compound; symmetry; case; functional; remark; top optical phonon [cm⁻¹]
AsGa₃Sb₂; I-4m2, tetragonal; under uniaxial strain of -2.4% in the [001] direction; MACE-MPA-0+D3(BJ) (machine-learned potential); without LO-TO splitting; 236